Simulation summary

Within GGA-PBEsol, W substituting for Zn in ZnTe (P6422) (1 in 12) (remark: doubtful: the moment doesn't fit the electron count, so bands are partly filled on this k-mesh) is found to have a net spin magnetic moment per cell of 3.111 μ_B and a highest spin moment of any atom of 1.950 μ_B.